First-principles data

Q: What does HSE06 hybrid DFT give for AlNbBr8 [Cmcm]?
A: The computed smallest direct gap is 2.47 eV and the computed E_gap with SO coupling is 2.40 eV.

Q: What does HSE06 hybrid DFT give for SrPuO2(SeO3)2 [P-1]?
A: The computed smallest direct gap is 2.62 eV.

As measured, KIO3 (P1) has an optical gap of 4.02 eV (single crystal, 298 K, optical absorption edge).
Task: estimate the GW (G₀W₀@r2SCAN) result for KIO3 [R3c].
Answer: computed smallest direct gap 5.28 eV, renormalisation factor Z at the valence-band maximum 0.78, CBM quasiparticle weight Z 0.82, computed E_gap with SO coupling 5.06 eV and computed direct band gap with SOC 5.06 eV

Task: estimate the HSE06 hybrid DFT result for K3Ba2UTe6 [C2/m].
Answer: computed smallest direct gap 1.39 eV

Task: estimate the HSE06 hybrid DFT result for CsCu2BrCl2 [P21/m].
Answer: computed smallest direct gap 3.42 eV and computed E_gap with SO coupling 3.40 eV

Task: estimate the GW (G₀W₀@r2SCAN) result for AgZn2F5 [Cmcm].
Answer: computed smallest direct gap 4.90 eV, renormalisation factor Z at the valence-band maximum 0.80, CBM quasiparticle weight Z 0.86, computed E_gap with SO coupling 4.85 eV and computed direct band gap with SOC 4.85 eV

Task: estimate the HSE06 hybrid DFT result for Na3Al2As3 [Cmcm].
Answer: computed smallest direct gap 2.05 eV and computed E_gap with SO coupling 2.05 eV

Q: What does HSE06 hybrid DFT give for ZrP2O6F2 [P-3m1]?
A: The computed smallest direct gap is 6.00 eV and the computed E_gap with SO coupling is 6.00 eV.

Task: estimate the r2SCAN+rVV10 result for C20H13IO2S [P-1].
Answer: computed smallest direct gap 3.01 eV and computed E_gap with SO coupling 2.95 eV

Task: estimate the HSE06 hybrid DFT result for arsenic pentachloride (AsCl5) [Pmmn].
Answer: computed smallest direct gap 2.58 eV and computed E_gap with SO coupling 2.56 eV

Task: estimate the HSE06 hybrid DFT result for Tl3Er2YS6 [C2/m] (remark: 4f levels left out).
Answer: computed smallest direct gap 2.56 eV, computed E_gap with SO coupling 1.84 eV and computed direct band gap with SOC 2.34 eV

Task: estimate the r2SCAN meta-GGA result for K2Hg3V2O8(OH)2 [C2/m].
Answer: computed smallest direct gap 2.47 eV and computed E_gap with SO coupling 2.43 eV

Task: estimate the r2SCAN+rVV10 result for Cs3Rb2I5 [C2/m].
Answer: computed smallest direct gap 4.41 eV and computed E_gap with SO coupling 4.10 eV

Task: estimate the HSE06 hybrid DFT result for In2TeO6 [P321].
Answer: computed smallest direct gap 3.09 eV, computed E_gap with SO coupling 3.09 eV and computed direct band gap with SOC 3.09 eV

Task: estimate the HSE06 hybrid DFT result for K2BeSnSe4 [I-4].
Answer: computed smallest direct gap 2.62 eV, computed E_gap with SO coupling 2.59 eV and computed direct band gap with SOC 2.59 eV

Task: estimate the HSE06 hybrid DFT result for ScIn2VO6 [R3].
Answer: computed smallest direct gap 2.65 eV